Calculated properties

According to rev-vdW-DF2//r²SCAN+rVV10, the reaction Mo(NMe2)3* + H2 → MoH(NMe2)2* + HNMe2 on disordered RuO2 layer on Ru(0001), with 3.8 OH per nm² (a model of ruthenium's native oxide), carrying the product of O-H* + Mo(NMe2)4 → O-Mo(NMe2)3* + HNMe2 (1.57 nm² supercell) (remark: not checked against measurements; its electronic state is in doubt; one patch of a glass that a learned potential made; the precursor's own reaction is doubtful) has an activation barrier (from the adsorbed state) of 2.18 eV, a transition-state energy (relative to the separated reactants) of 1.95 eV, a reaction energy (from the separated reactants to the adsorbed products) of 0.28 eV, a reaction energy (from the separated reactants to the separated products) of 1.05 eV and a desorption energy of the gaseous product of 0.78 eV.
According to optB88-vdW//r²SCAN+rVV10, the reaction C2H5O* + H2 → EtOH + H* at a full inhibitor layer of ethanol (bound by EtOH + OH* → C2H5O* + H2O; 3.4 per nm²) on W native oxide, modeled as a-WO3 with 4.1 OH/nm² (1.46 nm² supercell) (remark: r2SCAN+rVV10 missed its lab check on layers' densities and losses; one patch of a glass that a learned potential made) has an activation barrier (from the adsorbed state) of 2.06 eV, a transition-state energy (relative to the separated reactants) of 1.92 eV, a reaction energy (from the separated reactants to the adsorbed products) of 1.06 eV, a reaction energy (from the separated reactants to the separated products) of 1.27 eV and a desorption energy of the gaseous product of 0.21 eV.
According to r²SCAN+rVV10, the reaction C4H4N* + H2 → pyrrole + H* at a full inhibitor layer of pyrrole (bound by pyrrole → C4H4N* + ½ H2; 3.9 per nm²) on clean TiN(100) surface (1.78 nm² supercell) (remark: this method missed its lab check on layers' densities and losses; a lower path may exist; includes a rearrangement of the surface) has an activation barrier (from the adsorbed state) of 0.89 eV.
At the rev-vdW-DF2//r²SCAN+rVV10 level, the reaction Ru(PhEt)(Et-chd) → Ru(PhEt)* + Et-chd (with further changes of bonds; Ru(PhEt)(Et-chd) = (1-ethyl-1,4-cyclohexadiene)(ethylbenzene)ruthenium) on 4H-SiC(0001) with 1 ML of OH (one atop each surface Si) (0.98 nm² supercell) (remark: r2SCAN+rVV10 missed its lab check on barriers; a lower path may exist; crowded by its periodic images; from a constrained structure, not a true saddle; on the hexagonally stacked one of this polytype's two terraces) shows an activation barrier (from the adsorbed state) of 2.82 eV.
According to rev-vdW-DF2//r²SCAN+rVV10, the reaction O-H* + Ni(dmap)2 → O-Ni(dmap)* + Hdmap (Ni(dmap)2 = bis(1-dimethylamino-2-propoxo)nickel) on SiOCH model surface of methylated a-SiO2 (2.8 Si-CH3/nm², 1.4 OH/nm²) (1.45 nm² supercell) (remark: r2SCAN+rVV10 missed its lab check on barriers; a lower path may exist; a spin crossing wasn't calculated; its electronic state is in doubt; one patch of a glass that a learned potential made; the slab may have a lower form) has an activation barrier (from the adsorbed state) of 0.87 eV and a transition-state energy (relative to the separated reactants) of -0.34 eV.
According to rev-vdW-DF2//r²SCAN+rVV10, the reaction CoCp2 → Co(C5H5)* + C5H5* (CoCp2 = bis(cyclopentadienyl)cobalt) on pristine Mo(110) (1.12 nm² supercell) (remark: r2SCAN+rVV10 missed its lab check on barriers; crowded by its periodic images; from a constrained structure, not a true saddle; the adsorbed molecule has a nearly broken bond) has an activation barrier (from the adsorbed state) of 1.38 eV.
According to r²SCAN+rVV10, the reaction C3H4F3S* → C3H3F3 + SH* at a full inhibitor layer of CF3C2H4SH (bound by CF3C2H4SH → C3H4SF3* + ½ H2; 5.7 per nm²) on pristine Ru(0001) (1.57 nm² supercell) (remark: this method missed its lab check on layers' densities and losses) has an activation barrier of 2.03 eV, a reaction energy (to the adsorbed products) of 1.47 eV, a reaction energy (to the separated products) of 1.80 eV and a desorption energy of the gaseous product of 0.33 eV.
At the ωB97M-V//r²SCAN+rVV10 level, the reaction HfCp(NMe2)3 → Hf(C5H5)(NMe2)2* + NMe2* (with further changes of bonds; HfCp(NMe2)3 = (cyclopentadienyl)tris(dimethylamido)hafnium) on amorphous InGaZnO4 with 6.9 OH per nm² (1.16 nm² cell) (remark: r2SCAN+rVV10 missed its lab check on barriers; a lower path may exist; crowded by its periodic images; one patch of a glass that a learned potential made; the slab has a lower form) shows an activation barrier (from the adsorbed state) of 1.48 eV and a transition-state energy (relative to the separated reactants) of -1.16 eV.
At the rev-vdW-DF2//r²SCAN+rVV10 level, the reaction Hf(NMe2)4 → Hf(NMe2)3* + NMe2* (Hf(NMe2)4 = tetrakis(dimethylamido)hafnium) at a full inhibitor layer of (dimethylamino)dimethyl(octyl)silane (bound by SiMe2(nOct)(NMe2) → SiC11H26N* + CH3*; 1.3 per nm²) on bare W(110) (1.48 nm² cell) (remark: not checked against measurements; an unconfirmed saddle; its electronic state is in doubt; the inhibitors move aside, over an unknown barrier) shows an activation barrier (from the adsorbed state) of 2.09 eV.
According to optB88-vdW//r²SCAN+rVV10, the reaction GeCl4 → GeCl3* + Cl* (opening one of the surface's Si-Ge bonds) on hydrogen-passivated Si0.5Ge0.5(100)-(2×1) surface with a single H on every dimer atom (1.22 nm² supercell) (remark: r2SCAN+rVV10 missed its lab check on barriers; a lower path may exist; one random arrangement of the alloy; other bonds change too) has an activation barrier (from the adsorbed state) of 1.19 eV and a transition-state energy (relative to the separated reactants) of 0.73 eV.
At the r²SCAN+rVV10 level, the reaction Ru(cymene)(chd·H)* + H2 → Ru(chd·H)(H2)* + cymene (with the co-reactant's H-H bond parted) on amorphous HfO2 with 6.7 OH per nm², carrying the product of O-H* + Ru(cymene)(chd) → O-Ru(cymene)(chd·H)* (1.19 nm² cell) (remark: not checked against measurements; a lower path may exist; a structure isn't fully relaxed; crowded by its periodic images; one patch of a glass that a learned potential made; the saddle may be that of another motion) shows an activation barrier (from the adsorbed state) of 1.43 eV and a transition-state energy (relative to the separated reactants) of 1.29 eV.
According to optB88-vdW//r²SCAN+rVV10, the reaction Ru(dmpd)* + H2 → RuH(dmpd)* + H* (with that H on an atom that held the fragment) on amorphous MoO3 with 4.1 OH per nm² (a model of molybdenum's native oxide), carrying the product of O-H* + Ru(dmpd)2 → O-Ru(dmpd)* + Hdmpd (1.46 nm² supercell) (remark: not checked against measurements; from a constrained structure, not a true saddle; one patch of a glass that a learned potential made; the precursor's own reaction is doubtful) has an activation barrier (from the adsorbed state) of 1.09 eV and a transition-state energy (relative to the separated reactants) of 0.93 eV.
At the HSE06-D3(BJ)//r²SCAN+rVV10 level, the reaction C8H18O3P* + H* → C8H18 + HO3P* at a full inhibitor layer of octylphosphonic acid (bound by OctPO3H2 + NH2* → PC8H18O3* + NH3; 4.3 per nm²) on amorphous Si3N4 with 4.3 NH2 and 4.3 NH per nm² (1.16 nm² cell) (remark: r2SCAN+rVV10 missed its lab check on layers' densities and losses; its edge-sharing tetrahedra may be unusually reactive; one patch of a glass that a learned potential made; the slab has a lower form) shows an activation barrier of 3.06 eV.
At the r²SCAN+rVV10 level, the reaction [C2H3O2]* + MoO2Cl2 → Cl* + [C2H3O2]MoO2Cl* at a full inhibitor layer of acetic acid (bound by AcOH → C2H3O2* + ½ H2; 5.2 per nm²) on distorted cubic TaN(100), bare (1.54 nm² supercell) (remark: not checked against measurements; an unconfirmed saddle; the adsorbed precursor is ionized, so this holds only at about one per cell; the ideal slab's distortion is peculiar to this cell) shows an activation barrier (from the adsorbed state) of 0.99 eV.
According to r²SCAN+rVV10, the reaction Mo(C6H6)* + H2 → Mo(H2)* + C6H6 (with the co-reactant's H-H bond parted) on AlN(0001), with NH2 on three in four of the top Al atoms and NH3 on the rest, carrying the product of Mo(C6H6)2 → Mo(C6H6)* + C6H6 (1.00 nm² cell) (remark: not checked against measurements; a lower path may exist; from a constrained structure, not a true saddle; its electronic state is in doubt; the polar slab has an unscreened field; the precursor's own reaction is doubtful) has an activation barrier (from the adsorbed state) of 1.12 eV and a transition-state energy (relative to the separated reactants) of 1.07 eV.
According to rev-vdW-DF2//r²SCAN+rVV10, the reaction SiMe2(NMe2)2 → SiMe2(NMe2)* + NMe2* (SiMe2(NMe2)2 = bis(dimethylamino)dimethylsilane) on native oxide of Co metal (wurtzite CoO(0001) model, 5.7 bridging OH groups per nm²) (1.40 nm² supercell) (remark: r2SCAN+rVV10 missed its lab check on barriers; includes a rearrangement of the surface; this method nearly closes the oxide's gap) has an activation barrier (from the adsorbed state) of 0.69 eV.
At the rev-vdW-DF2//r²SCAN+rVV10 level, the reaction Hf(NEtMe)4 → Hf(NEtMe)3* + NEtMe* (opening one of the surface's Si-Si bonds; Hf(NEtMe)4 = tetrakis(ethylmethylamido)hafnium) on Si(100)-2×1:Cl, with a single Cl on every dimer atom (1.18 nm² supercell) (remark: r2SCAN+rVV10 missed its lab check on barriers; a higher saddle may lie on the way; a lower path may exist; an electron probably moves on adsorption; crowded by its periodic images) shows an activation barrier (from the adsorbed state) of 3.14 eV.
According to rev-vdW-DF2//r²SCAN+rVV10, the reaction Ru(tmm)(CO)3 → RuC7H6O3* (in which the surface's O-H bond parts; Ru(tmm)(CO)3 = tricarbonyl(trimethylenemethane)ruthenium) on hydroxylated hexagonal La2O3(0001), with 10.0 OH per nm² (1.20 nm² cell) (remark: r2SCAN+rVV10 missed its lab check on barriers; includes a rearrangement of the surface; the slab has a lower form; the surface has many forms, and lower ones may exist) has an activation barrier (from the adsorbed state) of 0.57 eV.
According to r²SCAN+rVV10, the reaction N-H* + Hf(MeCp)2Me(OMe) → N-Hf(MeCp)2Me* + MeOH (Hf(MeCp)2Me(OMe) = methoxo(methyl)bis(methylcyclopentadienyl)hafnium) on amorphous Si2N2O (1.7 NH2/nm², 3.4 OH/nm², 3.4 NH/nm²) (1.18 nm² supercell) (remark: this method missed its lab check on barriers; its edge-sharing tetrahedra may be unusually reactive; one patch of a glass that a learned potential made; the slab has a lower form) has an activation barrier (from the adsorbed state) of 1.29 eV and a transition-state energy (relative to the separated reactants) of 0.15 eV.